DFT results

PBEsol run on rhombohedral GaSbAs2 [R-3m] finished: density of states within about 0.2 eV of the Fermi level = 0.329 states/eV per atom, mean Fermi velocity = 12.26 10⁵ m/s, shear modulus (Hill average) = 41.55 GPa, Young's modulus (Hill average) = 105.8 GPa, elastic constant C11 = 129.1 GPa, elastic constant C12 = 45.66 GPa
PBEsol run on BaCa [P63/mmc] finished: density of states within about 0.2 eV of the Fermi level = 1.233 states/eV per atom, mean Fermi velocity = 2.511 10⁵ m/s, Drude plasma energy (mean over directions) = 2.412 eV, Drude plasma energy (in the basal plane) = 2.360 eV, Drude plasma energy (along c) = 2.513 eV, resistivity times mean free path, ρλ (mean over directions) = 28.63 10⁻¹⁶ Ω m²
SOGGA run on Mo2Si3C5 [R3m] finished: density of states within about 0.2 eV of the Fermi level = 0.358 states/eV per atom
PBEsol run on ScInZr2C4 [Cmmm] finished: density of states within about 0.2 eV of the Fermi level = 0.536 states/eV per atom, shear modulus (Hill average) = 93.14 GPa, Young's modulus (Hill average) = 240.5 GPa, Poisson's ratio (Hill average) = 0.291, longitudinal speed of sound in a polycrystal = 7.083 km/s, transverse speed of sound in a polycrystal = 3.844 km/s
LDA run on WO2 [Fm-3m], +1% biaxial strain in the (001) plane finished: density of states within about 0.2 eV of the Fermi level = 1.309 states/eV per atom, mean Fermi velocity = 2.126 10⁵ m/s, energy relative to the unstrained cell = 0.752 meV/atom, mean in-plane stress, positive in tension = 2.018 GPa
SOGGA run on tetragonal MoCu2Ni [P4/mmm] finished: density of states within about 0.2 eV of the Fermi level = 1.595 states/eV per atom, mean Fermi velocity = 2.331 10⁵ m/s
HSE06 run on rhombohedral Ta2PtCu3 [R-3m], in the unit cell of Ta2PtAl3 finished: density of states within about 0.2 eV of the Fermi level = 0.645 states/eV per atom
PBEsol+SOC run on cubic CuTiF6 [Fm-3m] finished: density of states within about 0.2 eV of the Fermi level = 0.447 states/eV per atom, largest spin moment on one atom = 0.770 μB, largest orbital moment on one atom, in size = 0.120 μB